DFT results

Q: What does GGA-PBE give for the (010) SnSiO$_4$ surface in No. 65 (6.4-Å-thick slab)?
A: The ionization energy is 7.53 eV.

Task: estimate the PW91 result for neutral K$_\text{i}$ in K$_4$ZnAs$_2$ in No. 166 (28-site supercell, all Δμ = 0 relative to the elemental phases) (remark: doubtful: it includes the strain energy of another functional's geometry).
Answer: formation energy 0.65 eV

Q: What does HSE give for the (11-20) GaAlAs$_2$ surface in No. 156 (4.0-Å-thick slab)?
A: The computed band gap is 2.63 eV.

Q: What does LAK give for SnSi3 in C2/m?
A: The computed smallest direct gap is 0.856 eV.

Task: estimate the rev-vdW-DF2 result for the (010) FeB-type hafnium monosilicide surface in No. 62 (9.4-Å-thick slab) (remark: doubtful: it includes the strain energy of another functional's geometry).
Answer: surface energy 2.15 J/m2

Task: estimate the GGA-PBE result for Ni6Sn2BiSb in Pmm2.
Answer: formation energy 0.08 eV/atom

Q: What does vdW-DF2 give for the (11-20) surface of Sc3C2F in P-3m1 (5.0 Å film)?
A: The electron affinity is 2.87 eV.

Task: estimate the LDA result for La$_\text{Y}$ in AlB2-type yttrium diboride in No. 191 (1/8 substitution) (remark: doubtful: it includes the strain energy of another functional's geometry).
Answer: substitution energy 1.79 eV

Q: What does WC give for the (010) In$_2$GaP$_3$ surface in No. 44 (12.1-Å-thick slab)?
A: The electron affinity is 3.92 eV.

Q: What does GGA-PBEsol give for In$_\text{Ge}$ in GeSb$_2$Te$_4$ (GST124) in No. 166 (1/4 substitution)?
A: The substitution energy is -0.47 eV.

Task: estimate the HSEsol result for Li$_4$Zn$_4$AsP$_3$ in No. 215 (remark: doubtful: it includes the strain energy of another functional's geometry).
Answer: energy of mixing from LiZnP and LiZnAs in the F-43m structure 2.731 meV/atom

Q: What does PBE+D3(BJ) give for W3MoSe4TeS3 in Pm?
A: The formation energy is -0.67 eV/atom.

Task: estimate the PBE+D3 result for Ga$_4$AlAsPSb$_3$ in No. 1 (remark: doubtful: it includes the strain energy of another functional's geometry).
Answer: energy of mixing from Ga4AlAs2Sb3 and Ga4AlP2Sb3 in the Cm structure -0.515 meV/atom

Q: What does MACE-MPA-0 (machine-learned potential) give for NiCuAl3 in P3m1?
A: The formation energy is -0.42 eV/atom.

Q: What does revPBE+D3(BJ) give for the (010) surface of CuInSSe in Cc (4.0 Å film)?
A: The electron affinity is 3.65 eV.

Task: estimate the rev-vdW-DF2 result for the (11-20) surface of AlB2 in P6/mmm (9.0 Å film).
Answer: work function 4.97 eV